Task: estimate the WC result for trigonal AuPd2Sn [P3m1] (on the lattice of AuAg2Sn).
Answer: density of states within about 0.2 eV of the Fermi energy 0.663 states/eV per atom and average band velocity magnitude at E_F 4.328 10⁵ m/s

Q: What does DFT (r2SCAN) give for hexagonal LuAu4Sn [P6/mmm]?
A: The average volume per atom is 20.2 Å3/atom.

Q: What does SevenNet-l3i5+D3(BJ) (machine-learned potential) give for orthorhombic ScSbS2F2 [Pmn21]?
A: The E_form is -2.05 eV/atom.

Task: estimate the PBEsol+D3 result for In4Ga2P5As [P3m1].
Answer: computed E_g^dir 0.225 eV

Task: estimate the DFT-PBEsol result for RbScMnCl6 [P312] (remark: without LO-TO splitting).
Answer: highest optical phonon frequency at Γ 314 cm-1

Q: What does SOGGA11 give for tetragonal Mg2ZrIn [P4/mmm]?
A: The E_form is -0.22 eV/atom.

Q: What does HSE12s+SOC give for tetragonal BaScSb [P4/nmm]?
A: The density of states within about 0.2 eV of the Fermi energy is 0.736 states/eV per atom.

Q: What does PBEsol+DMFT give for trigonal palladium dioxide [P-3m1]?
A: The long-time d-shell moment in the paramagnet (maximum over sites) is 0.029 Bohr magnetons and the maximum equal-time d-shell moment is 1.117 Bohr magnetons.